Simulation summary

Ge(100)-(2×1), with one OH and one H on each dimer, and every OH on the same side of the row, surface O atom (bonded to H, and to Hf of the adsorbate; 0.2 Å below the adsorbate-free surface's top heavy atom) beside reacted Hf(NMe2)4 (turned into C8H26HfN4O (with H2O from the slab, on Ge and O)), coverage 0.78 per nm²
functional: HSE06 ΔSCF on r²SCAN+rVV10 geometries
remark: its lab check passed, but had no case like this; other products may be lower
O 1s BE (vs. E$_{vac}$ of the adsorbate-free surface, one-point calibration to experiment): 534.74 eV

β-Si$_3$N$_4$(10-10) with surface densities of 4.5 nm⁻² for NH$_2$ and 4.5 nm⁻² for NH, gain peak (mostly the N-H stretch of NH bonded to two Si; the lower in wavenumber of 2 such) in the infrared difference spectrum (after less before, reacting groups only, field normal to the surface, 20 cm-1 line width) of the step N-H* + Hf(NMe2)4 → N-Hf(NMe2)3* + HNMe2, supercell cross-section 1.3 nm²
functional: r²SCAN+rVV10
remark: such values missed their lab check in r2SCAN+rVV10; the product may have lower forms
harmonic normal-mode frequency: 3538 cm-1

short-circuited Pd(111)/HfO$_2$(111)/Pd(111) capacitor with the film in the ferroelectric Pca2_1 phase, thickness 6 cation planes, fcc-Pd strained in plane to the ferroelectric, atomically sharp interfaces, monodomain, polarization with respect to the cubic fluorite phase
functional: LDA on r²SCAN+rVV10 geometries
remark: the same calculation in r2SCAN+rVV10 missed its lab check; includes any change in the interface's bonding
change in electron Schottky barrier height on polarization reversal (P away from minus toward the electrode): 0.17 eV

monoclinic P21/c HfO$_2$ with 12.5% cation-site Al doping and 3.12% of O sites vacant for charge compensation, ε$_{xx}$ = ε$_{yy}$ = +2% referred to the polar phase's (001) plane, this phase's own lowest-energy orientation, one SQS realization, Hf$_{28}$Al$_4$O$_{62}$
functional: HSE06 on r²SCAN+rVV10 geometries
remark: not checked against measurements; a more distorted form of the stress-free polar phase is lower
offset of the highest occupied level from that of the polar Pca2_1 film, aligned at the anions: 0.09 eV
conduction-band offset relative to the polar Pca21 film (anion-aligned): -0.02 eV

HfSiO4 (I41/amd), Al on Si's site next to B on Si's site, in its lowest form at each charge
functional: DFT-HSE06
remark: the pair may not be bound; the supercell may bias an open shell's anisotropy; not checked against measurements
ε(-1/-2) − E$_{VBM}$ at ΔV/V = -1.5% (hydrostatic): 1.463 eV
ε(-1/-2) − E$_{VBM}$ at ΔV/V = +1.5% (hydrostatic): 1.462 eV
(-1/-2) charge transition level above the VBM at -2% biaxial strain in the (001) plane: 1.406 eV
(-1/-2) charge transition level above the VBM at +2% biaxial strain in the (001) plane: 1.498 eV
CTL (-1/-2) from the valence band edge at -1% strain, [100] uniaxial loading, most favourable orientation: 1.481 eV
CTL (-1/-2) from the valence band edge at +1% strain, [100] uniaxial loading, most favourable orientation: 1.504 eV

indium zinc oxide (amorphous, 5 In per 1 Zn), O atom (bonded to 2 In and 2 Zn; 2.97 Å from the defect) at interstitial H (charge -1; as H on metal; nearest metals Zn at 1.7 Å, In at 2.0 Å, Zn at 2.5 Å, Zn at 3.2 Å and In at 3.3 Å)
functional: DFT-r2SCAN
remark: not checked against measurements; a learned potential made the glass; usually not the lowest form at this charge; without the cell's charged background, about 0.2 eV higher per unit of positive charge; with the core hole its sign may differ
initial-state O 1s core-level binding energy shift relative to the O average in the defect-free film: 0.55 eV
initial-state O 1s core-level binding energy shift relative to the same atom in the defect-free structure: -0.04 eV

cubic CoSi$_2$ (cobalt disilicide) (No. 225), cleavage through a sheet of interstitial C in the (111) plane, fluorite lattice, C sheet at 2.05 per nm² = 1 per 4 2D primitive cells, neutral cell, interplanar spacing at the cut 1.53 Å, Si termination on both cleaved faces, with C sitting on the surface after cleaving and relaxation
functional: DFT-r2SCAN
C Bader charge: -1.71 e
closest C-Co contact: 1.786 angstrom
height of carbon relative to the outermost substrate atom: -0.89 angstrom

bare TiN(100) modified by 3:1 Cl-for-N replacement (2.8/nm²), recoil ejection of TiCl2 from the surface, one trajectory at a recoil energy of 11.29 eV, collective outward-normal kick to TiCl$_2$ including bridging ligands, 3 Ti-N and 5 Cl-Ti surface bonds, Ti 2.69 Å below the highest atom, 0.71 nm² cell, 0 K
functional: r²SCAN molecular dynamics
attractive force drawing TiCl$_2$ back to the surface after 13.69 fs: 5.12 eV/Å
attractive force drawing TiCl$_2$ back to the surface after 27.9 fs: 4.41 eV/Å
attractive force drawing TiCl$_2$ back to the surface after 43.75 fs: 3.47 eV/Å
attractive force drawing TiCl$_2$ back to the surface after 60.03 fs: 2.38 eV/Å
attractive force drawing TiCl$_2$ back to the surface after 84.21 fs: 1.03 eV/Å
attractive force drawing TiCl$_2$ back to the surface after 108.21 fs: 0.57 eV/Å

amorphous SiO2 with 4.1 OH per nm², band of the antisymmetric C-H stretch of CH3 bonded to O (6 modes per cell) at the reacting site after the step O-H* + Si(nPr)(OMe)3 → O-Si(OMe)3* + C3H8, 1.5 nm² cell
functional: rev-vdW-DF2
remark: not checked against measurements; one small patch, and a learned potential made the glass; the product may have lower forms
surface-normal component of the infrared intensity per cell: 29 km/mol

gaseous Mo(CO)2(PH3), name: dicarbonyl(phosphine)molybdenum
functional: G0W0@ωB97X-D3(BJ)//ωB97X-D3(BJ)
remark: not checked against measurements
electron binding energy of occupied level 13, numbered downward from the highest with degenerate levels taken together: 32.6 eV

Al self-diffusion along the coincidence interface of Al(111) with N-terminated TiN(111), matched at 13:12 surface cells, rotated by 16.1°, TiN strained by -1.7% and -1.7%
functional: DFT-r2SCAN
remark: this method missed its lab check; an idealized interface; the clean interface may be only metastable
v_Al migration energy, [-101] direction: 0.62 eV
v_Al migration energy, [1-21] direction: 0.62 eV
E$_m$ of the Al self-interstitial along [-101]: 0.13 eV
E$_m$ of the Al self-interstitial along [1-21]: 0.13 eV

bare alpha-Al$_2$O$_3$ (0001), Cl atom (bonded to P; one of 3 alike) of intact adsorbed PCl3, areal coverage of 0.73 per square nanometer
functional: r²SCAN ΔSCF on r²SCAN+rVV10 geometries
remark: its lab check passed, but had no case like this; at best metastable, as a reacted form is lower; less sure, as electrons probably drifted into a level that the hole pulls down
Cl 2p3/2 BE (vs. E$_{vac}$ of the adsorbate-free surface, one-point calibration to experiment): 206.29 eV